Computed values

Mg2O4V in I4_1/amd, No. 141, neutral v_{V}, V-rich by r2SCAN+U -> E_f 6.91 eV
As4BeMgSn2 in I-4, No. 82 by G₀W₀@r2SCAN (with r2SCAN's spin-orbit coupling added) -> calculated difference between the direct and fundamental band gaps (G0W0+SOC) 0.00 eV
CaB2C6 in Fmm2 by r²SCAN -> G-modulus 89 GPa, tensile modulus 220 GPa
(211)-oriented Br5Cs3Pd surface in P4/mbm, No. 127 by r2SCAN+rVV10 -> γ_surf 0.27 J m-2
B2C2Ca in I4/mcm, No. 140 by HSE -> calculated VBM–CBM gap 1.00 eV
double perovskite lanthanum magnesium titanate, neutral V_{O}, O-rich by r2SCAN+U -> E_f 6.67 eV
Be4MnTi in F-43m, No. 216 by r²SCAN -> heat of formation -0.30 eV atom⁻¹
CO2Ti3 in Fddd, No. 70 by r²SCAN -> magnetic moment per atom 0.00 Bohr magnetons per atom
Fe3NNi2 in P4_132, No. 213 by r2SCAN+rVV10 -> crystallographic density Dx 8.20 g/cm^3, signed distance to the hull of all other phases (positive above) 38 meV per atom, E_coh 4.99 eV atom⁻¹, Fermi-level density of states 0.79 per eV per atom
GeLu2Te in R-3m, No. 166 by HSE -> calculated VBM–CBM gap 0.00 eV
PrCuS2 in P21/c, (111) surface by r²SCAN -> γ_surf 0.62 J m-2
AlCuGeSe4 in I-4, No. 82 by B3LYP -> calculated smallest direct band-gap energy Eg,dir 2.26 eV, calculated band gap with SOC 2.16 eV, crystallographic density Dx 4.52 g/cm^3, signed distance to the hull of all other phases (positive above) 22 meV per atom; vs expt.: AlCuGeSe4 (tetragonal): band gap = 2.25 eV, density = 4.75 g/cm³ (experimental density)